Simulation summary

Calculations on cubic Ga₆Mg₂₃ [#225] with r2SCAN yield an electrons per atom (filled shells, Ga 4s) of 1.7, a band centre from the Fermi level (filled shells, Ga 4s) of -6.63 eV, an electrons per atom (filled shells, Ga 4p) of 3.9 and a band centre from the Fermi level (filled shells, Ga 4p) of -2.54 eV.